Simulation summary

## Ag2ZnSiSe2Te2 [C2, no. 5]
DFT (PBEsol) results
remark: doubtful: the gap is so narrow that the bands may be inverted
mh* (harmonic average over directions): 0.338 m₀